Calculated properties

DD-PBE0 on HSE06 geometries run on α-alumina, Ta in an interstitial position, charge +1, spin 1, about S6 symmetry, nucleus: Al with 6 O at 1.85 to 1.98 Å, 5.15 Å from the atom with the most spin, mean of 6 alike finished: quadrupole coupling eQVzz/h of ²⁷Al = 2.42 MHz, net spin on the atom (in its Voronoi cell) = 0.000 electrons
ωB97M-V/SMD//B3LYP-D4 with 12 explicit outer waters and a learned potential's vibrations run on aqueous conversion of [Hf(C7H4O3)(OH)2(H2O)3] (capped trigonal prismatic, singlet, ligand bound by 1 carboxyl O and 1 phenolic O) to [Hf(C7H4O3)(OH)2(H2O)2] (octahedral, singlet, ligand bound by 1 carboxyl O and 1 phenolic O), balanced by liquid water; ligand, in any protonation state: salicylate (remark: not checked against measurements; unsure by about 10 kJ/mol) finished: standard Gibbs energy change at 25 °C = 1.0 kJ/mol
PBEsol on HSE06 geometries run on monoclinic zirconia, pair made of Mg incorporated on the Zr sublattice and Ti incorporated on the Zr sublattice, charge -1, spin 1/2, about C1 symmetry, nucleus: Mg with 6 O at 2.10 to 2.27 Å, part of the defect, 2.17 Å from the atom with the most spin (remark: this charge is never the stable one; the isotropic part lacks core polarization) finished: isotropic ²⁵Mg hyperfine coupling a = 2.18 MHz, axial ²⁵Mg hyperfine coupling b (A∥ = a + 2b) = -0.18 MHz
LC-ωPBE-D3(BJ)/SMD//B3LYP-D4 with no outer waters run on aqueous conversion of [Ce(H2PO4)2(H2O)6]⁺ (square antiprismatic, doublet, ligand bound by 2 phosphoryl O, protonated at phosphoryl O ×4) to [Ce(H2PO4)2(H2O)5]⁺ (pentagonal bipyramidal, doublet, ligand bound by 2 phosphoryl O, protonated at phosphoryl O ×4), balanced by liquid water; ligand, in any protonation state: phosphate (remark: not checked against measurements) finished: standard Gibbs energy change at 25 °C = 14.9 kJ/mol
r²SCAN run on O-doped SiGe (F-43m, 3.7×10²⁰ cm⁻³, 1.56% of Ge sites substituted), ordered alloy, periodic array of neutral dopants, at the undoped r2SCAN lattice, site symmetry mm2, no spin-orbit coupling (remark: not checked against measurements) finished: shift on doping of the lowest level into which the conduction band edge splits = -0.029 eV, spectral weight of the lowest level into which the conduction band edge splits = 85 %, shift on doping of the second-lowest level into which the conduction band edge splits = 0.103 eV, spectral weight of the second-lowest level into which the conduction band edge splits = 7 %
r²SCAN run on vacancy-compensated Ho-doped Pca2₁ HfO₂, Ho on 6.25% of cation sites and vacancies on 1.56% of O sites, stress-free, one quasi-random Hf30Ho2O63 cell, uniform polarization reversal with the polar and spacer layers swapping roles (remark: not checked against measurements) finished: energy of the reversed state relative to the start, with the dopants left in place = 15.6 meV per formula unit, spontaneous polarization (half the charge switched along c) = 47.3 μC/cm²
r²SCAN run on zircon-type ZrSiO₄, migration of the N interstitial, path: the lowest for long-range travel, charge -3 (remark: a rival form or path lies close; not checked against measurements) finished: migration barrier at a hydrostatic volume change of -1.5% = 1.505 eV, migration barrier at a hydrostatic volume change of +1.5% = 1.709 eV, migration barrier at -2% biaxial strain in the (001) plane = 1.319 eV, migration barrier at +2% biaxial strain in the (001) plane = 1.829 eV, migration barrier at -1% strain under uniaxial stress along [100] in the most favourable orientation = 1.545 eV, migration barrier at +1% strain under uniaxial stress along [100] in the most favourable orientation = 1.670 eV
B3LYP-D4/C-PCM run on the second transition state in the aqueous cleavage of the In-As bond of In(OH)2(H2O)-AsH2 (a cluster model of InAs) by OH⁻, 6 further explicit waters, etchant at 1 mol/L, hydrolysis; at this point: H transfer finished: In-As distance (bond to the leaving group) = 4.301 Å, magnitude of the imaginary frequency = 1252 cm-1
PBEsol on HSE06 geometries run on hexagonal lanthanum oxide, pair made of N incorporated on the O sublattice and Sr incorporated on the La sublattice, charge +3, spin 1/2, on the O site with 4 La at a mean 2.39 Å, about C1 symmetry, nucleus: Sr with 7 O at 2.42 to 2.86 Å and 1 N at 2.66 Å, part of the defect, 2.66 Å from the atom with the most spin (remark: the isotropic part lacks core polarization) finished: isotropic ⁸⁷Sr hyperfine coupling a = -5.27 MHz, axial ⁸⁷Sr hyperfine coupling b (A∥ = a + 2b) = -0.55 MHz
r²SCAN run on magnesium oxide (MgO), Os incorporated on the Mg sublattice, charge 0 (remark: such values missed their lab check) finished: initial-state O 1s binding-energy shift from the perfect crystal (mean over 6 atoms 2.2 Å from the defect's centre) = 0.47 eV
DFT-LDA run on vacancy-compensated Mg-doped Pca2₁ Hf₀.₇₅Zr₀.₂₅O₂, Mg on 6.25% of cation sites and vacancies on 3.12% of O sites, stress-free, one quasi-random Hf23Zr7Mg2O62 cell, uniform polarization reversal with the polar and spacer layers swapping roles (remark: not checked against measurements) finished: switching barrier = 55.3 meV per formula unit, energy of the reversed state relative to the start, with the dopants left in place = 42.1 meV per formula unit, spontaneous polarization (half the charge switched along c) = 48.1 μC/cm²
harmonic transition-state theory on RPBE//rev-vdW-DF2 run on dissociation of adsorbed CH₃N(CH₂)CH₂CH(CH₃)O into adsorbed CH₃NCH₂CH(CH₃)O and CH₂ on the (101) surface of θ-CuAl₂, Al/Cu-terminated finished: log10 of the backward rate constant in s⁻¹ (300 °C, per site at unit coverages) = 0.3
RPBE//r2SCAN+rVV10 run on bulk PdCl₂ crystal in Pnnm, etch reaction PdCl2(s) + N2H4(g) → PdCl2(N2H4)(g) (remark: only r2SCAN+rVV10 has a lab check's verdict) finished: overall reaction energy per atom removed = -0.08 eV
G₀W₀@r2SCAN + r2SCAN relaxation energies run on Al₇BN₈ in Cm, Nb incorporated on the Al sublattice, an ordered alloy, on the 4b site with 4 N neighbours at a mean 1.90 Å (remark: less sure for a partly filled d or f shell; the host's gap may be too narrow; not converged with the cell's size; not checked against measurements) finished: transition level above valence band (+2/+1) = 3.17 eV
PBEsol on r2SCAN geometries run on tungsten carbide (WC) in P6̄m2, vacancy-mediated Be diffusion, on W's site, paired with a vacancy of W (remark: not checked against measurements; may not be converged with the cell's size; the host rearranges differently round the pair and the lone vacancy) finished: solute-vacancy binding energy (positive if they attract) = 1.07 eV
r2SCAN+rVV10 run on clean Ge(100)-p(2×2) surface with asymmetric dimers, surface Ge atom (bonded to 3 Ge, and to O of the adsorbate; 0.4 Å below the adsorbate-free surface's top heavy atom) beside the adsorbed product of the step MeOH → OMe* + H* (MeOH dissociates at a bond to H), coverage 0.78 per nm² (remark: the product may have lower forms) finished: shortest bond length Ge-Ge = 2.47 Å, longest bond length Ge-Ge = 2.49 Å, bond length Ge-O (to the adsorbate) = 1.79 Å
r²SCAN run on silicon carbodiimide nitride (Si₂CN₄) in Aea2, Ni incorporated on the C sublattice (remark: this charge state isn't settled) finished: distance from the Ni atom to its nearest neighbour, N (charge -2) = 1.68 Å, displacement of the Ni atom from the lattice site (charge -2) = 0.59 Å, distance from the Ni atom to its nearest neighbour, N (charge -3) = 1.74 Å, displacement of the Ni atom from the lattice site (charge -3) = 0.64 Å
TASK run on O vacancy with added NH near the interface of amorphous SiO₂ on β-Ga₂O₃(2̄01), 1.0 Å into the β-Ga2O3 from interface 1 (remark: one site in one model; one charge is only metastable; the passivant doesn't stay bonded at the defect; the same calculation in HSE06 missed its lab check) finished: transition level above valence band of β-Ga2O3 (+2/+1) = -0.33 eV
HISS run on single Si vacancy in the near-interface region of Al₂O₃ on (001)-oriented Si, 4.6 Å into the Si from interface 2, the lower (001) face of Si against Al2O3, at a site bonded to 4 Si, Fermi level at the VBM of Si, against Si (remark: one site in one model; not converged with the cell's size; not checked against measurements) finished: formation energy (charge -3) = 8.27 eV
a mean-field microkinetic model on rev-vdW-DF2 (worse than guessing on published processes) run on thermal ALD of Ni on Ni(111) from Ni(dmap)2, then CH3CH2OH, doses: 10 Pa for 2 s then 100 Pa for 10 s, with 5 s purges, dmap: 1-dimethylamino-2-propoxide (remark: this model missed its lab check; may miss an oxide, with no Hubbard U; the model has no sink for the precursor's carbon, so any that stays limits growth; unlimited, CVD-like growth from an endless supply of gas, with solid C favoured; the precursor alone deposits more if its residues can form a compound) finished: net Ni growth per cycle (400 °C) = 0.23 atoms/nm²
DD-PBE0 on HSE06 geometries run on α-quartz SiO2 in P3221, C on O's site next to interstitial Li, charge 0, spin 1/2, about C1 symmetry, nucleus: C with 3 Si at 1.83 to 1.86 Å, part of the defect and with the most spin finished: isotropic ¹³C hyperfine coupling a = 70.3 MHz, axial ¹³C hyperfine coupling b (A∥ = a + 2b) = 69.5 MHz, net spin on the atom (in its Voronoi cell) = 0.839 electrons
r2SCAN + harmonic transition-state theory run on tantalum nitride (TaN) in P6̄2m, migration of the S interstitial, at rest S takes a site of N and pushes that atom out, in the fastest direction, along [001] (remark: not checked against measurements; the small cell strains the interstitial, raising its energy; the small cell strains the saddle, raising its energy; one saddle of the network is mostly a move of host atoms, with an assumed prefactor; a lower path may have been missed; most of the impurity would be trapped at vacancies, so a measured diffusivity would be lower) finished: log10 of the diffusivity in m²/s (100 °C) = -70.4, log10 of the diffusivity in m²/s (400 °C) = -42.3, log10 of the diffusivity in m²/s (800 °C) = -29.2, activation energy of diffusion (Arrhenius slope at 400 °C) = 4.67 eV, log10 of the diffusion prefactor D0 in m²/s (400 °C) = -7.3
r2SCAN+rVV10 on rev-vdW-DF2 geometries run on bare RuAl(110), ordered monolayer of the carboxylic acid C12H24O2 (R-COOH → RCOO* + ½ H2, R = undecyl), 5.32 molecules per nm², 2 per cell (remark: this kind of calculation missed its lab check; r2SCAN+rVV10's magnetism here may be an artefact; such changes were mostly too negative) finished: change in work function on coating = -1.58 eV
HSE run on HZO (HfZrO₄) in Pc, pair made of Ga incorporated on the Hf sublattice and Y incorporated on the Zr sublattice, polar orthorhombic phase, Hf and Zr in alternate (001) planes, charge -1, spin 1/2, about C1 symmetry, nucleus: Y with 8 O at 2.13 to 3.05 Å, part of the defect, 2.42 Å from the atom with the most spin (remark: this charge is never the stable one; the isotropic part lacks core polarization) finished: isotropic ⁸⁹Y hyperfine coupling a = 1.47 MHz, axial ⁸⁹Y hyperfine coupling b (A∥ = a + 2b) = -0.49 MHz